DFT results

| compound | space group | case | functional | result |
|---|---|---|---|---|
| rhombohedral CuNiSr$_2$ | R3m | neutral Sr vacancy (site 2 of 2), 28-atom host supercell | DFT-PBEsol | DOS near E$_F$ (about ±0.4 eV) 0.698 states/eV per atom |
| tetragonal HgCs$_2$F$_5$ | P4/mmm | neutral F vacancy (6-fold site), 32-atom host supercell | BEEF-vdW | DOS near E$_F$ (about ±0.4 eV) 0.400 states/eV per atom |
| Ca3GaO | Pm-3m | In substituting for Ga, 1 in 8 | DFT (r2SCAN) | DOS near E$_F$ (about ±0.4 eV) 0.513 states/eV per atom |
| Magnéli phase Ti$_5$O$_9$ | - | As incorporated on the O sublattice (site 8 of 9), site fraction 1/18 | vdW-DF2 | DOS near E$_F$ (about ±0.4 eV) 0.516 states/eV per atom; spin polarization around the Fermi energy 6.88 %; net μ$_{spin}$ per cell 0.869 μB; largest on-site spin moment 0.295 μB |
| tetragonal NiHf$_2$Si$_2$ | P4/mbm | neutral Ni vacancy, 30-atom host supercell | r2SCAN+rVV10 | DOS near E$_F$ (about ±0.4 eV) 0.367 states/eV per atom |
| Sn3Si5C6Ge2 | R3m | N substituting for C (site 3 of 6), 16.7% N | hybrid DFT (HSE06) | DOS near E$_F$ (about ±0.4 eV) 0.192 states/eV per atom |
| LaAu9Bi2 | C2/m | Si substituting for Bi, 1 in 6 | DFT (r2SCAN) | DOS near E$_F$ (about ±0.4 eV) 0.390 states/eV per atom |
| tetragonal Cu$_2$HfSi$_2$ | I4/mmm | Zn incorporated on the Si sublattice, site fraction 1/10 | DFT-PBEsol | DOS near E$_F$ (about ±0.4 eV) 0.208 states/eV per atom |